DFT results

r²SCAN+rVV10 gives the (21-32) surface plane of InSn2Te3 in P-3m1, #164 a γ_surf of 0.40 J/m2.